formula  case  theory  effective coordination number of N  mean bond length at N sites [angstrom]
La-substituted wurtzite Al0.75Sc0.25N (16.7% cation-site substitution)  (0001) film at -1% biaxial strain, one quasi-random Al28Sc12La8N48 cell  r2SCAN+rVV10  3.4  1.964